{"compound": "Ga2O3", "space_group": "P-3m1", "system": "(0001) surface", "method": "r2SCAN+rVV10", "surface energy [J/m²]": 0.2}
{"compound": "CaAuPb", "space_group": "F-43m", "system": "(210) surface", "method": "DFT-r2SCAN", "surface energy [J/m²]": 0.8}
{"compound": "rhombohedral MgSeO3 (magnesium selenite)", "space_group": "R-3, No. 148", "system": "(0001)-oriented surface", "method": "band alignment in G0W0 (on r2SCAN's bands)", "ionisation energy by G0W0 [eV]": 7.55, "electron affinity by G0W0 [eV]": 0.51}
{"compound": "Be9H4O7", "space_group": "I-4m2", "method": "DFT-HSE06", "calculated least direct gap [eV]": 7.38}